[harmonic transition-state theory on RPBE//rev-vdW-DF2] reaction MoCp2(NH)* → MoCp2* + NH* on Mo/N-terminated β-Mo2N(001) (remark: the program warned about an electronic state; the barrier may be far too high, as the path may not begin at the reactant's lowest pose): 200 °C forward rate constant, log10(k/s⁻¹) = 4.7, 300 °C forward rate constant, log10(k/s⁻¹) = 6.1, 400 °C forward rate constant, log10(k/s⁻¹) = 7.2
[harmonic transition-state theory on rev-vdW-DF2] the reaction Al(N(CH3)2)(C2H5)* → Al(C2H5)* + N(CH3)2* on Al/Sc-terminated Al3Sc(111) (remark: this method missed its lab check on barriers; the saddle has no imaginary mode on a rigid slab): 200 °C forward rate constant, log10(k/s⁻¹) = 6.1, 300 °C forward rate constant, log10(k/s⁻¹) = 7.4, 400 °C forward rate constant, log10(k/s⁻¹) = 8.3, log10 of the backward rate constant in site⁻¹ s⁻¹ at 300 °C and unit coverages = 10.3
[harmonic transition-state theory on rev-vdW-DF2] Ti(CH3)Cl3_ads → Ti(CH3)Cl2_ads + Cl_ads on silicon-terminated TiSi2(111) with the C54 structure (remark: this method missed its lab check on barriers): 200 °C forward rate constant, log10(k/s⁻¹) = 4.7, 300 °C forward rate constant, log10(k/s⁻¹) = 6.2, 400 °C forward rate constant, log10(k/s⁻¹) = 7.2, log10 of the reactive sticking coefficient at 300 °C = -2.7
[harmonic transition-state theory on rev-vdW-DF2] cleavage of hydrogen from surface-bound CH3CHCH2, with CH3CCH2 and H both staying adsorbed, on tetragonal WSi2(112) terminated by silicon (remark: this method missed its lab check on barriers): 200 °C forward rate constant, log10(k/s⁻¹) = 1.4, 300 °C forward rate constant, log10(k/s⁻¹) = 3.4, 400 °C forward rate constant, log10(k/s⁻¹) = 4.9, log10 of the backward rate constant in site⁻¹ s⁻¹ at 300 °C and unit coverages = 1.6, log10 of the reactive sticking coefficient at 300 °C = -3.3
[harmonic transition-state theory on r²SCAN+rVV10//rev-vdW-DF2] scission of surface-bound Al(CH2CHCH2)(C2H5) into surface-bound Al(C2H5) and CH2CHCH2 on the Al/Rh termination of RhAl(110) (remark: the same calculation in rev-vdW-DF2 missed its lab check on barriers; a bond is so stretched that an adsorbate may be little more than its pieces): 200 °C forward rate constant, log10(k/s⁻¹) = 10.6, 300 °C forward rate constant, log10(k/s⁻¹) = 11.0, 400 °C forward rate constant, log10(k/s⁻¹) = 11.2
[harmonic transition-state theory on RPBE//rev-vdW-DF2] Ru(10-11): cyclo[C(CHCH)CH(O)CHCHCHCH]* → cyclo[C(CHC)CH(O)CHCHCHCH]* + H*: 200 °C forward rate constant, log10(k/s⁻¹) = 9.5, 300 °C forward rate constant, log10(k/s⁻¹) = 10.2, 400 °C forward rate constant, log10(k/s⁻¹) = 10.7, log10 of the backward rate constant in site⁻¹ s⁻¹ at 300 °C and unit coverages = 5.7
[harmonic transition-state theory on rev-vdW-DF2] reaction MoH2Cp2* → MoH2(Cp)* + (Cp)* on Mo(110) precovered with 1.7 (Cp) per nm², A = 1.75 nm² (remark: this method missed its lab check on clean surfaces' barriers; the barrier may be far too high, as the path may not begin at the reactant's lowest pose; may be too fast, as any rise to the separated fragments isn't counted): 200 °C forward rate constant, log10(k/s⁻¹) = 2.3, 300 °C forward rate constant, log10(k/s⁻¹) = 4.2, 400 °C forward rate constant, log10(k/s⁻¹) = 5.6, log10 of the reactive sticking coefficient at 300 °C, neglecting site blocking by the layer = 0.0
[harmonic transition-state theory on r²SCAN+rVV10//rev-vdW-DF2] scission of surface-bound CCCCC into surface-bound CCC and C2 on the Al/Co termination of CoAl(110) (remark: the same calculation in rev-vdW-DF2 missed its lab check on barriers; the energy of spin polarization is rev-vdW-DF2's; the slab's lower magnetic state isn't used): 200 °C forward rate constant, log10(k/s⁻¹) = -1.1, 300 °C forward rate constant, log10(k/s⁻¹) = 1.3, 400 °C forward rate constant, log10(k/s⁻¹) = 3.1
[harmonic transition-state theory on r²SCAN+rVV10//rev-vdW-DF2] Cl loss from Ta(NH)Cl4* to give Ta(NH)Cl3* and Cl* on the N-terminated (10-11) facet of epsilon-TaN (remark: the same calculation in rev-vdW-DF2 missed its lab check on barriers; a bond is so stretched that an adsorbate may be little more than its pieces; the path may not begin at the reactant's pose): 200 °C forward rate constant, log10(k/s⁻¹) = 11.7, 300 °C forward rate constant, log10(k/s⁻¹) = 11.8, 400 °C forward rate constant, log10(k/s⁻¹) = 11.9
[harmonic transition-state theory on RPBE//rev-vdW-DF2] splitting of surface-bound CH3C(O)2CHC(CH3)O into surface-bound acac and one O adatom on the (211) face of iridium, acac: acetylacetonate: 200 °C forward rate constant, log10(k/s⁻¹) = 10.1, 300 °C forward rate constant, log10(k/s⁻¹) = 10.7, 400 °C forward rate constant, log10(k/s⁻¹) = 11.2, log10 of the backward rate constant in site⁻¹ s⁻¹ at 300 °C and unit coverages = -3.0
[harmonic transition-state theory on rev-vdW-DF2] SiHCl(a) → SiCl(a) + H(a) on the Si-terminated (111) face of CoSi2 (remark: this method missed its lab check on barriers): 200 °C forward rate constant, log10(k/s⁻¹) = 4.6, 300 °C forward rate constant, log10(k/s⁻¹) = 6.2, 400 °C forward rate constant, log10(k/s⁻¹) = 7.2, log10 of the backward rate constant in site⁻¹ s⁻¹ at 300 °C and unit coverages = 5.2
[harmonic transition-state theory on rev-vdW-DF2] elementary step Rh(cyclo[CCHCHCHCH])(COD)* → Rh(COD)* + cyclo[CCHCHCHCH]* over Rh(111), cod: 1,5-cyclooctadiene (remark: this method missed its lab check on barriers): 200 °C forward rate constant, log10(k/s⁻¹) = 5.7, 300 °C forward rate constant, log10(k/s⁻¹) = 7.0, 400 °C forward rate constant, log10(k/s⁻¹) = 7.9, log10 of the backward rate constant in site⁻¹ s⁻¹ at 300 °C and unit coverages = 11.1
[harmonic transition-state theory on rev-vdW-DF2] surface step IrF6* + AlCl3* → IrF5* + AlCl3F* on the Al/Ir-terminated (110) face of IrAl (remark: this method missed its lab check on barriers; the surface itself rearranges; only an estimate, as no saddle converged): log10 k_fwd (s⁻¹ per site, unit coverages) at 200 °C = 6.3, log10 k_fwd (s⁻¹ per site, unit coverages) at 300 °C = 7.3, log10 k_fwd (s⁻¹ per site, unit coverages) at 400 °C = 8.0
[harmonic transition-state theory on optB88-vdW//rev-vdW-DF2] surface reaction CH3C(CH2)NC(CH3)N_ads → CH3C(CH)NC(CH3)N_ads + H_ads on NiAl(110), Al/Ni termination (remark: the same calculation in rev-vdW-DF2 missed its lab check on barriers): 200 °C forward rate constant, log10(k/s⁻¹) = 4.2, 300 °C forward rate constant, log10(k/s⁻¹) = 5.5, 400 °C forward rate constant, log10(k/s⁻¹) = 6.5, log10 of the backward rate constant in site⁻¹ s⁻¹ at 300 °C and unit coverages = 6.7
[harmonic transition-state theory on rev-vdW-DF2] scission of CH2NH* into CHNH* and H* on Si-terminated MnP-type RhSi(011) (cell axes ordered b < a < c) (remark: this method missed its lab check on barriers): 200 °C forward rate constant, log10(k/s⁻¹) = 7.0, 300 °C forward rate constant, log10(k/s⁻¹) = 8.1, 400 °C forward rate constant, log10(k/s⁻¹) = 8.9, log10 of the backward rate constant in site⁻¹ s⁻¹ at 300 °C and unit coverages = 7.7, log10 of the reactive sticking coefficient at 300 °C = 0.0
[harmonic transition-state theory on optB88-vdW//rev-vdW-DF2] reaction NiCp2* + H* → Ni(Cp)* + CpH* on Si-terminated NiSi2(111) (remark: the same calculation in rev-vdW-DF2 missed its lab check on barriers; the path may rise further; only an estimate, as no saddle converged): log10 k_fwd (s⁻¹ per site, unit coverages) at 200 °C = 6.8, log10 k_fwd (s⁻¹ per site, unit coverages) at 300 °C = 8.0, log10 k_fwd (s⁻¹ per site, unit coverages) at 400 °C = 8.8, log10 of the backward rate constant in site⁻¹ s⁻¹ at 300 °C and unit coverages = -9.5
[harmonic transition-state theory on optB88-vdW//rev-vdW-DF2] the reaction acac* + NH3* → Hacac* + NH2* on Ni(111), Hacac: acetylacetone (enol), acac: acetylacetonate (remark: the same calculation in rev-vdW-DF2 missed its lab check on barriers): log10 k_fwd (s⁻¹ per site, unit coverages) at 200 °C = 2.8, log10 k_fwd (s⁻¹ per site, unit coverages) at 300 °C = 4.4, log10 k_fwd (s⁻¹ per site, unit coverages) at 400 °C = 5.5, log10 of the backward rate constant in site⁻¹ s⁻¹ at 300 °C and unit coverages = 9.3
[harmonic transition-state theory on r²SCAN+rVV10//rev-vdW-DF2] reaction AlBr* + H* → Al* + HBr* on Al-terminated γ-TiAl(110) (remark: the same calculation in rev-vdW-DF2 missed its lab check on barriers; the energy of spin polarization is rev-vdW-DF2's; only an estimate, as no saddle converged; the slab's lower magnetic state isn't used): log10 k_fwd (s⁻¹ per site, unit coverages) at 200 °C = -15.9, log10 k_fwd (s⁻¹ per site, unit coverages) at 300 °C = -10.7, log10 k_fwd (s⁻¹ per site, unit coverages) at 400 °C = -7.0, log10 of the backward rate constant in site⁻¹ s⁻¹ at 300 °C and unit coverages = 12.2
[harmonic transition-state theory on RPBE//rev-vdW-DF2] surface reaction CH3F* → CH3* + F* on the Ni-terminated δ-Ni2Si(100) surface (axes b < a < c): 200 °C forward rate constant, log10(k/s⁻¹) = -1.4, 300 °C forward rate constant, log10(k/s⁻¹) = 0.9, 400 °C forward rate constant, log10(k/s⁻¹) = 2.5, log10 of the backward rate constant in site⁻¹ s⁻¹ at 300 °C and unit coverages = -7.7, log10 of the reactive sticking coefficient at 300 °C = -14.2
[harmonic transition-state theory on r²SCAN+rVV10//rev-vdW-DF2] SiCl2I2(a) → SiClI2(a) + Cl(a) on the Si-terminated (110) face of Mo3Si (remark: the same calculation in rev-vdW-DF2 missed its lab check on barriers; the barrier may be too low, as DFT didn't follow the whole path): 200 °C forward rate constant, log10(k/s⁻¹) = 7.4, 300 °C forward rate constant, log10(k/s⁻¹) = 8.3, 400 °C forward rate constant, log10(k/s⁻¹) = 8.9, log10 of the backward rate constant in site⁻¹ s⁻¹ at 300 °C and unit coverages = 4.8, log10 of the reactive sticking coefficient at 300 °C = 0.0
[harmonic transition-state theory on r²SCAN+rVV10//rev-vdW-DF2] surface reaction CH3CH_ads → CH3C_ads + H_ads on TiN(100), N/Ti termination (remark: the same calculation in rev-vdW-DF2 missed its lab check on barriers): 200 °C forward rate constant, log10(k/s⁻¹) = 3.8, 300 °C forward rate constant, log10(k/s⁻¹) = 5.5, 400 °C forward rate constant, log10(k/s⁻¹) = 6.7, log10 of the backward rate constant in site⁻¹ s⁻¹ at 300 °C and unit coverages = 9.7
[harmonic transition-state theory on RPBE//rev-vdW-DF2] the reaction H2O* + O* → 2 OH* on Ni/Si-terminated NiSi(010) (axes b < a < c): log10 k_fwd (s⁻¹ per site, unit coverages) at 200 °C = 11.5, log10 k_fwd (s⁻¹ per site, unit coverages) at 300 °C = 11.6, log10 k_fwd (s⁻¹ per site, unit coverages) at 400 °C = 11.7, log10 of the backward rate constant in site⁻¹ s⁻¹ at 300 °C and unit coverages = 5.3
[harmonic transition-state theory on optB88-vdW//rev-vdW-DF2] C2H4* → 2 CH2* on Al-terminated RuAl(100) (remark: the same calculation in rev-vdW-DF2 missed its lab check on barriers): 200 °C forward rate constant, log10(k/s⁻¹) = -8.3, 300 °C forward rate constant, log10(k/s⁻¹) = -4.4, 400 °C forward rate constant, log10(k/s⁻¹) = -1.7, log10 of the backward rate constant in site⁻¹ s⁻¹ at 300 °C and unit coverages = 0.6, log10 of the reactive sticking coefficient at 300 °C = -12.3
[harmonic transition-state theory on r²SCAN+rVV10//rev-vdW-DF2] SiBrCl2(a) → SiCl2(a) + Br(a) on the Si-terminated (10-12) face of NbSi2 (remark: the same calculation in rev-vdW-DF2 missed its lab check on barriers): 200 °C forward rate constant, log10(k/s⁻¹) = 10.9, 300 °C forward rate constant, log10(k/s⁻¹) = 11.2, 400 °C forward rate constant, log10(k/s⁻¹) = 11.4, log10 of the backward rate constant in site⁻¹ s⁻¹ at 300 °C and unit coverages = 6.4
[harmonic transition-state theory on optB88-vdW//rev-vdW-DF2] the reaction Ti(C2H4)Cl3* → TiCl3* + C2H4* on Al-terminated Al3Ti(110) (remark: the same calculation in rev-vdW-DF2 missed its lab check on barriers): 200 °C forward rate constant, log10(k/s⁻¹) = 7.4, 300 °C forward rate constant, log10(k/s⁻¹) = 8.5, 400 °C forward rate constant, log10(k/s⁻¹) = 9.2, log10 of the backward rate constant in site⁻¹ s⁻¹ at 300 °C and unit coverages = 12.0
[harmonic transition-state theory on RPBE//rev-vdW-DF2] step in which adsorbed WCl5 and adsorbed H react to give adsorbed WCl4 and adsorbed HCl on W(110) (remark: the barrier may be far too high, as the path may not begin at the reactant's lowest pose; only an estimate, as no saddle converged): log10 k_fwd (s⁻¹ per site, unit coverages) at 200 °C = -8.7, log10 k_fwd (s⁻¹ per site, unit coverages) at 300 °C = -4.4, log10 k_fwd (s⁻¹ per site, unit coverages) at 400 °C = -1.4, log10 of the backward rate constant in site⁻¹ s⁻¹ at 300 °C and unit coverages = 6.9
[harmonic transition-state theory on r²SCAN+rVV10//rev-vdW-DF2] reaction Ru(EtCp)* + H* → Ru* + EtCpH* on Ru/Si-terminated CsCl-type RuSi(110), EtCpH: 1-ethylcyclopentadiene (remark: the same calculation in rev-vdW-DF2 missed its lab check on barriers; the saddle has no imaginary mode on a rigid slab; close to its periodic image, so may depend on the cell's size; the saddle is only one stage's, and another may be higher; the barrier may be too low, as DFT didn't follow the whole path; DFT didn't follow the whole path): log10 k_fwd (s⁻¹ per site, unit coverages) at 200 °C = -18.6, log10 k_fwd (s⁻¹ per site, unit coverages) at 300 °C = -13.5, log10 k_fwd (s⁻¹ per site, unit coverages) at 400 °C = -9.8, log10 of the backward rate constant in site⁻¹ s⁻¹ at 300 °C and unit coverages = 1.1
[harmonic transition-state theory on RPBE//rev-vdW-DF2] surface reaction Hf(NH)Br2_ads → HfNBr2_ads + H_ads on HfN(100), Hf/N termination (remark: the program warned about an electronic state; the barrier may be too low, as DFT didn't follow the whole path): 200 °C forward rate constant, log10(k/s⁻¹) = 2.7, 300 °C forward rate constant, log10(k/s⁻¹) = 4.4, 400 °C forward rate constant, log10(k/s⁻¹) = 5.6, log10 of the backward rate constant in site⁻¹ s⁻¹ at 300 °C and unit coverages = 3.2
[harmonic transition-state theory on optB88-vdW//rev-vdW-DF2] SiH2CH3(a) → CH3(a) + SiH2(a) at the Si-terminated TaSi2(10-12) surface (remark: the same calculation in rev-vdW-DF2 missed its lab check on barriers): 200 °C forward rate constant, log10(k/s⁻¹) = 2.9, 300 °C forward rate constant, log10(k/s⁻¹) = 4.7, 400 °C forward rate constant, log10(k/s⁻¹) = 6.0, log10 of the backward rate constant in site⁻¹ s⁻¹ at 300 °C and unit coverages = 4.8
[harmonic transition-state theory on r²SCAN+rVV10//rev-vdW-DF2] the reaction Pt(MeCp)(CH3)3* → Pt(CH3)3* + (MeCp)* on Si-terminated PtSi(011) (axes b < a < c) (remark: the same calculation in rev-vdW-DF2 missed its lab check on barriers; further bonds break past the saddle): 200 °C forward rate constant, log10(k/s⁻¹) = 5.1, 300 °C forward rate constant, log10(k/s⁻¹) = 6.3, 400 °C forward rate constant, log10(k/s⁻¹) = 7.2, log10 of the backward rate constant in site⁻¹ s⁻¹ at 300 °C and unit coverages = -13.3, log10 of the reactive sticking coefficient at 300 °C = -1.4
[harmonic transition-state theory on optB88-vdW//rev-vdW-DF2] decomposition of adsorbed cyclo[CH2CH2CH2CHCHCH] to adsorbed 1,3-cyclohexadiene and adsorbed H on Co(0001), chd: 1,3-cyclohexadiene (remark: the same calculation in rev-vdW-DF2 missed its lab check on barriers): 200 °C forward rate constant, log10(k/s⁻¹) = 8.2, 300 °C forward rate constant, log10(k/s⁻¹) = 9.0, 400 °C forward rate constant, log10(k/s⁻¹) = 9.7, log10 of the backward rate constant in site⁻¹ s⁻¹ at 300 °C and unit coverages = 7.6
[harmonic transition-state theory on RPBE//rev-vdW-DF2] CH3NH2* → CH3* + NH2* on hex. MoSi2(10-11) (Si-term.): 200 °C forward rate constant, log10(k/s⁻¹) = -9.8, 300 °C forward rate constant, log10(k/s⁻¹) = -5.8, 400 °C forward rate constant, log10(k/s⁻¹) = -3.0, log10 of the backward rate constant in site⁻¹ s⁻¹ at 300 °C and unit coverages = -14.8, log10 of the reactive sticking coefficient at 300 °C = -18.0